Calculated properties

Compound & Space group & Method & Result \\
\hline
MnPd2 & Pnma & r2SCAN & n(Mn 3d) per atom summed over filled states 5.4; centroid of the occupied Mn 3d PDOS (E$_{F}$ = 0) -3.14 eV; n(Pd 4d) per atom summed over filled states 9.4; centroid of the occupied Pd 4d PDOS (E$_{F}$ = 0) -2.79 eV \\
YPd$_{4}$AuAl$_{2}$ & I4/mmm & r2SCAN & n(Y 4d) per atom summed over filled states 2.0; centroid of the occupied Y 4d PDOS (E$_{F}$ = 0) -3.46 eV; n(Pd 4d) per atom summed over filled states 9.4; centroid of the occupied Pd 4d PDOS (E$_{F}$ = 0) -3.80 eV; n(Au 5d) per atom summed over filled states 9.6; centroid of the occupied Au 5d PDOS (E$_{F}$ = 0) -5.22 eV \\
SrIr3Si2 & Imma & r2SCAN & n(Ir 5d) per atom summed over filled states 8.2; centroid of the occupied Ir 5d PDOS (E$_{F}$ = 0) -2.93 eV; n(Si 3p) per atom summed over filled states 2.8; centroid of the occupied Si 3p PDOS (E$_{F}$ = 0) -4.49 eV \\
La$_{3}$Ge$_{3}$Br$_{2}$ & C2/m & r2SCAN+rVV10 & n(Ge 4p) per atom summed over filled states 2.7; centroid of the occupied Ge 4p PDOS (E$_{F}$ = 0) -2.66 eV; n(Br 4p) per atom summed over filled states 5.3; centroid of the occupied Br 4p PDOS (E$_{F}$ = 0) -5.18 eV \\
Hg4MnTe5 & I-4 & r2SCAN+rVV10 & n(Hg 5d) per atom summed over filled states 10; centroid of the occupied Hg 5d PDOS (E$_{VBM}$ = 0) -6.92 eV; n(Mn 3d) per atom summed over filled states 5.4; centroid of the occupied Mn 3d PDOS (E$_{VBM}$ = 0) -3.16 eV; n(Te 5s) per atom summed over filled states 1.9; centroid of the occupied Te 5s PDOS (E$_{VBM}$ = 0) -11.21 eV \\
La$_{2}$CuAsS$_{5}$ & Cmc2$_{1}$ & r2SCAN & n(La 5d) per atom summed over filled states 1.8; n(La 4f) per atom summed over filled states 0.2; centroid of the occupied La 4f PDOS (E$_{VBM}$ = 0) -2.20 eV; n(Cu 3d) per atom summed over filled states 9.7; centroid of the occupied Cu 3d PDOS (E$_{VBM}$ = 0) -2.45 eV; n(As 4s) per atom summed over filled states 1.9 \\
K2CeUTe4 & P2/m & r2SCAN+rVV10 & n(U 5f) per atom summed over filled states 3.2; centroid of the occupied U 5f PDOS (E$_{VBM}$ = 0) -0.19 eV; n(Te 5s) per atom summed over filled states 1.7; centroid of the occupied Te 5s PDOS (E$_{VBM}$ = 0) -11.05 eV; n(Te 5p) per atom summed over filled states 4.7; centroid of the occupied Te 5p PDOS (E$_{VBM}$ = 0) -2.65 eV \\
YSc(BO3)2 & R-3 & r2SCAN & n(O 2p) per atom summed over filled states 4.9; centroid of the occupied O 2p PDOS (E$_{VBM}$ = 0) -2.52 eV \\